body-centered cubic Nb, -3% uniaxial strain along [001], other dimensions held / HSE / density of states within about 0.2 eV of the Fermi level: 1.230 states/eV per atom / mean Fermi velocity: 6.778 10⁵ m/s